Calculated properties

transition-state theory on HSE06-D3(BJ)//r2SCAN+rVV10 gives the reaction [C8H11O2Si]* + Ru(tmm)(CO)3 → [C8H11O2Si]Ru(tmm)(CO)2* + CO (Ru(tmm)(CO)3 = tricarbonyl(trimethylenemethane)ruthenium) at a full inhibitor layer of trimethoxy(phenyl)silane (bound by SiPh(OMe)3 + H* → SiC8H11O2* + CH4O; 2.1 per nm²) on OH-terminated amorphous SiO2 (4.1 OH nm⁻²) (at a gas pressure of 10 Pa, in a 1.45 nm² simulation cell) (remark: not checked against measurements; an unconfirmed saddle; one patch of a glass that a learned potential made; the slab has a lower form; with estimated vibrations) a lg(r_net / s⁻¹) per site, competing pathways excluded, T = 150 °C of -16.3, a lg(r_net / s⁻¹) per site, competing pathways excluded, T = 250 °C of -13.5 and a lg(r_net / s⁻¹) per site, competing pathways excluded, T = 350 °C of -11.6.